According to r²SCAN+rVV10, the zirconium titanium selenide ZrTiSe4 [P2/m] (-3% biaxial (001) strain at constant perpendicular cell length) has a density of states within about 0.2 eV of the Fermi level of 0.139 states/eV per atom.
According to HSE06 hybrid DFT, intermetallic Ir8Ga [I4/mmm] has a calculated band gap of 0.00 eV.
At the GFN1-xTB (tight binding) level, intermetallic PdRu8 [I4/mmm] shows an elastic constant C44 of 147.2 GPa, a Poisson's ratio (Hill average) of 0.291, a longitudinal speed of sound in a polycrystal of 4.913 km/s, a transverse speed of sound in a polycrystal of 2.668 km/s and an elastic Debye temperature of 364.9 K.
At the GGA-PBEsol level, the lutetium zinc germanide Lu2ZnGe2 [Immm] shows a bulk modulus of 89 GPa.